First-principles data

Formula	Symmetry	Case	Functional	Configuration-coordinate difference ΔQ between the q = 0 and q = -1 equilibrium geometries [amu^½ Å]	Maximum atomic displacement between charge states 0 and -1 [Å]
α-aluminum(III) oxide	#167	Li atom occupying an Al lattice site, spin state with total moment 0 μB for defect charge 0 and 1 μB for defect charge -1	HSE06	4.91	0.83